Calculated properties

When Li₆Mg₅Al (P3m1, trigonal) is calculated with PBE, the mass density is 1.316 g cm⁻³, the mean NN distance is 2.885 angstrom, the cell parameter a is 4.817 angstrom, the unit-cell parameter c is 11.94 angstrom and the average distance from the Mg site to the atoms in its nearest-neighbour shell is 3.107 angstrom.
When WS₃ (Pm3̄m, cubic) ((001) plane strained biaxially by +1.5%) is calculated with r2SCAN, the mass density is 4.470 g cm⁻³, the mean NN distance is 2.343 angstrom, the distance from sulfur to the closest atom in its first coordination shell is 2.319 angstrom, the longest S bond length in the first coordination shell is 2.368 angstrom and the strain component in the direction normal to (001) is -0.615 %.